Calculated properties

When Hf incorporated on the Al sublattice next to the Al vacancy (HfAl–VAl) in wurtzite aluminum nitride (charge 0, spin 1, about Cs symmetry, nucleus: N with 4 Al at 1.89 to 1.90 Å, 2.89 Å from the atom with the most spin, mean of 2 alike) is calculated with HSE06, the principal ¹⁴N hyperfine value (smallest in size) is 0.87 MHz, the principal ¹⁴N hyperfine value (middle in size) is 0.87 MHz, the principal ¹⁴N hyperfine value (largest in size) is 3.79 MHz and the core-polarization part of the isotropic ¹⁴N hyperfine coupling is -0.87 MHz.
When Ag at an interstitial site (Ag_i) in β-silicon nitride (charge -2, spin 1/2, about Cs symmetry, nucleus: N with 4 Si at 1.75 to 1.93 Å, 1.92 Å from the atom with the most spin) is calculated with HSE06 (remark: this charge is never the stable one), the principal ¹⁴N hyperfine value (smallest in size) is 2.71 MHz, the principal ¹⁴N hyperfine value (middle in size) is 2.71 MHz, the principal ¹⁴N hyperfine value (largest in size) is 15.9 MHz and the core-polarization part of the isotropic ¹⁴N hyperfine coupling is -4.17 MHz.